Formula	Symmetry	Method	Result
V₆Au₂CN	P4/mmm	r2SCAN	mean Bader charge (V) 1.23 e; mean Bader charge (Au) -1.74 e; mean Bader charge (C) -2.05 e; mean Bader charge (N) -1.87 e
CsLi2ScI6	R-3	r2SCAN shifted to the HSE06 gap + SOC	refractive index at long wavelengths 1.89; electronic permittivity 3.56; refractive index at 589 nm 1.96; birefringence at long wavelengths 0.027; birefringence at 589 nm 0.042; Abbe number 14
GaTiSe₃	Pnma	r2SCAN+rVV10	shear modulus 16.9 GPa; Young's modulus 43.3 GPa; Poisson ratio 0.28; density 4.85 g/cm³; hydrostatic bulk modulus 32.8 GPa; universal anisotropy index 1.4
Ca3Pt2Zn4	C2/m	r2SCAN	interband ε2 (0.5 eV) 87; interband ε2 (0.75 eV) 45; interband ε2 (1 eV) 27; interband ε2 (1.25 eV) 23; interband ε2 (1.5 eV) 19; interband ε2 (2 eV) 13
C₈H₁₂Ag₂N₄O₆S	C2/c	r2SCAN+rVV10	mean Bader charge (Ag) 0.64 e; mean Bader charge (C) 0.55 e; mean Bader charge (O) -1.37 e; mean Bader charge (N) -1.29 e; mean Bader charge (H) 0.30 e; mean Bader charge (S) 4.03 e
Ta₃NiRu₂	Cmmm	r2SCAN	absorption of a small sphere in water (400 to 700 nm) 9.5 μm²/μm³; absorption of a small sphere in water (700 to 1350 nm) 4.2 μm²/μm³
Sr₂Ge₃O₈	P2₁/c	r2SCAN	electron mass (along b) 0.45 m_e; electron mass (at 15° from c) 0.46 m_e; electron mass (at 15° from the normal to the bc plane) 0.50 m_e
Sc₂MgHfP₄	P2/m	r2SCAN	plasma frequency 2.25 eV; rms Fermi velocity 5.66 ×10⁵ m/s; resistivity times mean free path 56.9 ×10⁻¹⁶ Ω m²; lowest plasma frequency 2.19 eV; highest plasma frequency 2.32 eV; resistivity times mean free path along best axis 53.7 ×10⁻¹⁶ Ω m²
C11H10Cl2N4OZn	Fdd2	r2SCAN+rVV10 shifted to the HSE06 gap	refractive index at 589 nm (along a) 1.79; refractive index at 589 nm (along b) 1.76; refractive index at 589 nm (along c) 1.73
Ag3Ga2Sn2	P-1	r2SCAN	unscreened plasma energy of free electrons 6.61 eV; least unscreened plasma energy over polarisations 5.10 eV; lowest plasmon 11.19 eV; plasmonic quality −ε1/ε2 at 633 nm 1.3; sunlight absorbed by an opaque piece 24 %; daylight through a 10 nm film 22 %
TiOF	P41212	r2SCAN+U	electron density of states mass 4.4 m_e; effective density of conduction states at 300 K 2.3e+20 per cm³; distance to the next conduction band of its spin 0.00 eV; distance to the conduction bottom of the other spin 0.66 eV; hole mass 16 m_e; hole density of states mass 24 m_e
Tb2SiO4Se	Pbcm	r2SCAN	electron mass (along a) 1.2 m_e; electron mass (along c) 1.4 m_e; electron mass (along b) 2.1 m_e
Na₃LiNiRuO₆	C2	r2SCAN+U	electron mass (along b) 11 m_e; electron mass (at 9° from the normal to the ab plane) 14 m_e
Sm₇VO₄Se₈	Pbam	r2SCAN	formation energy -2.64 eV per atom
Ti₂Nb₆Sn	C2/m	r2SCAN	elastic constant (C11) 231 GPa; elastic constant (C12) 117 GPa; elastic constant (C13) 121 GPa; elastic constant (C22) 216 GPa; elastic constant (C23) 113 GPa; elastic constant (C33) 219 GPa
Ta5MoMn4	P4/mmm	r2SCAN	volume 14.7 Å³ per atom